formula; symmetry; case; theory; remark; ¹⁷⁷Hf isotropic hyperfine parameter a_iso [MHz]; dipolar ¹⁷⁷Hf hyperfine coupling constant T (A∥ = a_iso + 2T) [MHz]
monoclinic HfO2; P21/c; Ca on Hf's site next to Zr on Hf's site, charge -1, spin 1/2, about C1 symmetry, nucleus: Hf with 7 O at 2.03 to 2.27 Å, 3.99 Å from the atom with the most spin; PBEsol on HSE06 geometries; "this charge is never the stable one; the isotropic part lacks core polarization"; 3.03; 4.17